Calculated properties

Task: estimate the DFT-r2SCAN result for CdO (cadmium oxide) (space group P6₃/mmc).
Answer: mean Cd on-site force constant 141 N/m and mean O on-site force constant 131 N/m

Task: estimate the DFT-r2SCAN result for beta-GaAlO₃.
Answer: mean Ga on-site force constant 396 N/m, mean Al on-site force constant 305 N/m and mean O on-site force constant 289 N/m

Task: estimate the r2SCAN+U result for BaCo₃(P₂O₇)₂ (space group P2₁/c).
Answer: mean Ba on-site force constant 101 N/m, mean Co on-site force constant 155 N/m, mean P on-site force constant 1005 N/m and mean O on-site force constant 355 N/m

Q: What does DFT-r2SCAN give for Ba2TiO3(TeO3) (space group R3)?
A: The mean Ba on-site force constant is 87 N/m, the mean Ti on-site force constant is 412 N/m, the mean Te on-site force constant is 389 N/m and the mean O on-site force constant is 146 N/m.

Task: estimate the r2SCAN+rVV10 result for ordered Mg₀.₂₅Cd₀.₇₅Te (space group P4̄3m).
Answer: mean Mg on-site force constant 81 N/m, mean Cd on-site force constant 76 N/m and mean Te on-site force constant 103 N/m

Q: What does DFT-r2SCAN give for CsCN₇ (cesium 5-azidotetrazolate) (space group P2₁2₁2₁)?
A: The mean Cs on-site force constant is 26 N/m, the mean C on-site force constant is 814 N/m and the mean N on-site force constant is 644 N/m.

Q: What does DFT-r2SCAN give for TiCr₂AlC₂ (chromium titanium aluminum carbide) (space group P6₃/mmc)?
A: The mean Ti on-site force constant is 312 N/m, the mean Cr on-site force constant is 242 N/m, the mean Al on-site force constant is 110 N/m and the mean C on-site force constant is 277 N/m.

Task: estimate the DFT-r2SCAN result for CaGeS₂ (space group Pmc2₁).
Answer: mean Ca on-site force constant 70 N/m, mean Ge on-site force constant 115 N/m and mean S on-site force constant 98 N/m

Task: estimate the r2SCAN+U result for Fe₄O₅ (space group Cmcm).
Answer: mean Fe on-site force constant 182 N/m and mean O on-site force constant 169 N/m

Q: What does DFT-r2SCAN give for Sr4RuO6 (space group R-3c)?
A: The mean Sr on-site force constant is 130 N/m, the mean Ru on-site force constant is 475 N/m and the mean O on-site force constant is 138 N/m.

Task: estimate the r2SCAN+rVV10 result for Cs₂NaScP₂ (space group Ibam).
Answer: mean Cs on-site force constant 28 N/m, mean Na on-site force constant 40 N/m, mean Sc on-site force constant 152 N/m and mean P on-site force constant 90 N/m

Task: estimate the r2SCAN+rVV10 result for Ag₆SnTe₄ (space group Fmm2).
Answer: mean Ag on-site force constant 41 N/m, mean Sn on-site force constant 50 N/m and mean Te on-site force constant 74 N/m

Task: estimate the DFT-r2SCAN result for ZnCrIrO6 (space group P42nm).
Answer: mean Zn on-site force constant 150 N/m, mean Cr on-site force constant 274 N/m, mean Ir on-site force constant 706 N/m and mean O on-site force constant 216 N/m

Q: What does r2SCAN+rVV10 give for BiSb2Te3 (space group P-3m1)?
A: The mean Bi on-site force constant is 71 N/m, the mean Sb on-site force constant is 77 N/m and the mean Te on-site force constant is 66 N/m.

Q: What does r2SCAN+rVV10 give for Sr4BiNTe (space group I4mm)?
A: The mean Sr on-site force constant is 74 N/m, the mean Bi on-site force constant is 65 N/m, the mean N on-site force constant is 103 N/m and the mean Te on-site force constant is 52 N/m.

Task: estimate the DFT-r2SCAN result for Ho₂Ti₂O₇ (holmium titanate) (space group Fd3̄m).
Answer: mean Ho on-site force constant 197 N/m, mean Ti on-site force constant 290 N/m and mean O on-site force constant 200 N/m